| formula | space group | system | theory | remark | overall reaction energy per atom removed [eV] |
|---|---|---|---|---|---|
| six-coordinated surface site of GaF$_{3}$(01$\bar{1}$2) | - | reaction Ga* + 3 F* + 2 HCl(g) → Ga vacancy + GaFCl2(g) + 2 HF(g) at a top Ga atom (originally bonded to 6 F), 2.01 nm² supercell | rev-vdW-DF2//r2SCAN+rVV10 | r2SCAN+rVV10 missed its lab check on which materials etch | 2.85 |
| amorphous HfO$_{2}$ (6.7 F nm⁻²) | - | reaction Hf* + 4 F* + 4 SiI4(g) → Hf vacancy + HfI4(g) + 4 SiFI3(g) at a top Hf atom (originally bonded to 5 F and 1 O), 1.19 nm² supercell | r2SCAN+rVV10 | this method missed its lab check on which materials etch; one patch of a glass that a learned potential made; the surface is metastable, as it has a lower form | 3.34 |
| bulk MgCl2 | R-3m | etch reaction MgCl2(s) + 2 NH3(g) → MgCl2(NH3)2(g) | HSE06-D3(BJ)//r2SCAN+rVV10 | only r2SCAN+rVV10 has a lab check's verdict | 0.40 |
| α-AlF$_{3}$(01$\bar{1}$2), 5c site | - | reaction Al* + 3 F* + 2 CH3SH(g) → Al vacancy + AlF(SCH3)2(g) + 2 HF(g) at a top Al atom (originally bonded to 5 F), 1.92 nm² supercell | ωB97M-V//r2SCAN+rVV10 | r2SCAN+rVV10 missed its lab check on which materials etch | 6.98 |
| glassy AlOF | - | reaction Al* + 3 F* + 2 Ga(NMe2)3(g) → Al vacancy + AlF(NMe2)2(g) + 2 GaF(NMe2)2(g) at a top Al atom (originally bonded to 4 F and 2 O), restructured surface, 1.39 nm² supercell | r2SCAN+rVV10 | this method missed its lab check on which materials etch; one site of one small amorphous model | 6.13 |
| bulk ZrF4 | C2/c | etch reaction ZrF4(s) + CH3CN(g) → ZrF4(CH3CN)(g) | r2SCAN+rVV10 | - | 1.78 |
| ZnF$_{2}$ in its bulk form | P42/mnm | etch reaction ZnF2(s) + Hacac(g) → ZnF(acac)(g) + HF(g) | r2SCAN+rVV10 | - | 2.31 |
| bulk CoCl2 | R-3m | etch reaction CoCl2(s) + 2 Hacac(g) → Co(acac)2(g) + 2 HCl(g) | ωB97M-V//r2SCAN+rVV10 | only r2SCAN+rVV10 has a lab check's verdict; another spin state is close in energy | 1.83 |